Simulation summary

At the BEEF-vdW against the same mixture level, Ti4RuB2As (I4/mcm) (compare: mixture) shows a reaction energy for formation from competing phases with the BEEF-vdW functional of 53 meV/atom.